DFT results

Calculations on TeF$_{5}$ in No. 1 with HSE06 yield a calculated bandgap energy of 5.32 eV.